Computed values

Within HISS, NaIn3P2Te2 (space group P-4m2, tetragonal) (remark: without LO-TO splitting) is found to have a highest zone-center phonon frequency of 328 cm⁻¹.
Cu2FeI4 (copper iron iodide) (space group I-42m, tetragonal) was studied in DFT-r2SCAN, where its volume equals 31.6 Å³ per atom.